Crystal  Space group  System  Method  Remark  Result
β-Si3N4  P63/m  interstitial O, in its lowest form at each charge  hybrid DFT (HSE06)  a doubtful state; not checked against measurements  E(2-/0) - E$_{VBM}$ 2.45 eV; pressure coefficient of the (0/-2) charge transition level with respect to the valence band edge 4 meV/GPa; pressure coefficient of the depth of the (0/-2) charge transition level below the conduction band edge 10 meV/GPa
monoclinic diarsenic triselenide  No. 14  chlorine dopant on a selenium site, on the 4e site with 2 As neighbours at a mean 2.41 Å  G0W0@r2SCAN + r2SCAN+rVV10 relaxation energies  not converged with the cell's size; not checked against measurements  E(1-/0) - E$_{VBM}$ 1.67 eV
OH on Se's site in free-standing monolayer GaSe  -  -  r2SCAN+rVV10  such values missed their lab check  E(0/1+) - E$_{VBM}$ 1.39 eV; E$_{CBM}$ - E(0/1+) 1.20 eV; Fermi-level position of the +1/0 charge-state transition, with the vacuum level as zero -4.69 eV; E(1-/0) - E$_{VBM}$ 1.57 eV; E$_{CBM}$ - E(1-/0) 1.02 eV; Fermi-level position of the 0/-1 charge-state transition, with the vacuum level as zero -4.51 eV
α-aluminum(III) oxide  -  rhodium at an interstitial site, net spin 0 μB at charge -1 and 1 μB at charge -2  hybrid DFT (HSE06)  the same atoms are lower as another defect  E(2-/1-) - E$_{VBM}$ 7.64 eV; E$_{CBM}$ - E(2-/1-) 0.47 eV
W_Se + V_Se pair on opposite faces of a free-standing 2H-WSe$_2$ monolayer  -  -  rev-vdW-DF2  such values missed their lab check  E(1+/2+) - E$_{VBM}$ -0.61 eV; E$_{CBM}$ - E(1+/2+) 2.21 eV; Fermi-level position of the +2/+1 charge-state transition, with the vacuum level as zero -5.92 eV; E(0/1+) - E$_{VBM}$ 0.15 eV; E$_{CBM}$ - E(0/1+) 1.45 eV; Fermi-level position of the +1/0 charge-state transition, with the vacuum level as zero -5.16 eV
polar orthorhombic hafnium(IV) oxide  No. 29  silver dopant on a hafnium site  DD-RSH-CAM  less sure for a partly filled d or f shell  E(1-/0) - E$_{VBM}$ 1.87 eV; E$_{CBM}$ - E(1-/0) 5.24 eV; E(2-/1-) - E$_{VBM}$ 2.17 eV; E$_{CBM}$ - E(2-/1-) 4.93 eV; E(3-/2-) - E$_{VBM}$ 3.48 eV; E$_{CBM}$ - E(3-/2-) 3.62 eV
1T-HfS2  P-3m1  interstitial Al  HSE06 + a hydrogenic model with r2SCAN's band mass  a lower state may be missing; this method missed its lab check  E(2+/3+) - E$_{VBM}$ 1.61 eV; E$_{CBM}$ - E(2+/3+) 0.22 eV; E(1+/2+) - E$_{VBM}$ 1.74 eV; E$_{CBM}$ - E(1+/2+) 0.10 eV; E(0/1+) - E$_{VBM}$ 1.81 eV; E$_{CBM}$ - E(0/1+) 0.02 eV
wurtzite cadmium monosulfide  No. 186  tin dopant on a cadmium site  r2SCAN+rVV10 with HSE06 band edges  a charge may not be stable  E(1+/2+) - E$_{VBM}$ 1.33 eV; E$_{CBM}$ - E(1+/2+) 0.90 eV; E(0/1+) - E$_{VBM}$ 1.52 eV; E$_{CBM}$ - E(0/1+) 0.71 eV
cubic yttrium sesquioxide  No. 206  silicon dopant on an oxygen site  hybrid DFT (HSE06)  an unsure finite-size correction; a charge may not be stable; the host's gap may be too narrow  E(5+/6+) - E$_{VBM}$ 2.10 eV; E$_{CBM}$ - E(5+/6+) 3.55 eV
Zr on N's site in free-standing monolayer ZrNCl (β)  -  -  dielectric-dependent range-separated hybrid r2SCAN  a shallow level, mostly set by the cell's size; depends on the cell's size; the same atoms are lower as another defect; such values missed their lab check  E(0/1+) - E$_{VBM}$ 3.07 eV; E$_{CBM}$ - E(0/1+) 0.81 eV; Fermi-level position of the +1/0 charge-state transition, with the vacuum level as zero -4.90 eV
vacancy of Sn in unsupported monolayer SnSe in the puckered phase  -  -  r2SCAN+rVV10+SOC  an unsure charge correction; such values missed their lab check  E(0/2+) - E$_{VBM}$ -0.34 eV; E$_{CBM}$ - E(0/2+) 1.64 eV; Fermi-level position of the +2/0 charge-state transition, with the vacuum level as zero -4.98 eV
α-quartz SiO2  P3221  C on O's site, net spin 1 μB at charge +1 and 2 μB at charge 0, in a metastable form at charge 0  hybrid DFT (HSE06)  one charge is never the lowest (negative U)  E(0/1+) - E$_{VBM}$ 4.93 eV; E$_{CBM}$ - E(0/1+) 2.89 eV
diamond cubic elemental silicon  No. 227  substitutional scandium, in its lowest form at each charge  DD-r2SCAN  -  E(0/1+) - E$_{VBM}$ 0.17 eV; pressure coefficient of the (+1/0) charge transition level with respect to the valence band edge 49 meV/GPa; pressure coefficient of the depth of the (+1/0) charge transition level below the conduction band edge -66 meV/GPa
Mn on Hf's site in free-standing monolayer 1T-HfSe2  -  -  r2SCAN+rVV10+SOC  such values missed their lab check  E(1-/0) - E$_{VBM}$ 0.33 eV; E$_{CBM}$ - E(1-/0) 0.45 eV; Fermi-level position of the 0/-1 charge-state transition, with the vacuum level as zero -5.39 eV; E(2-/1-) - E$_{VBM}$ 0.85 eV; E$_{CBM}$ - E(2-/1-) -0.07 eV; Fermi-level position of the -1/-2 charge-state transition, with the vacuum level as zero -4.86 eV
wurtzite gallium mononitride  No. 186  antimony dopant on a nitrogen site, net spin 1 μB at charge +1 and 0 μB at charge 0  DFT (r2SCAN)  this method missed its lab check  E(0/1+) - E$_{VBM}$ 0.56 eV; E$_{CBM}$ - E(0/1+) 1.81 eV
Si2ON2  Cmc21  As on Si's site  r2SCAN with HSE06 band edges  the host's gap may be too narrow; this method missed its lab check  E(1-/1+) - E$_{VBM}$ 3.63 eV; E$_{CBM}$ - E(1-/1+) 2.98 eV